formula; space group; method; remark; heat of formation [eV atom⁻¹]; lab value
chalcopyrite CuGaSe2; I-42d; SCAN; doubtful: it includes the strain energy of another functional's geometry; -0.5; formation enthalpy = -316.6 kJ/mol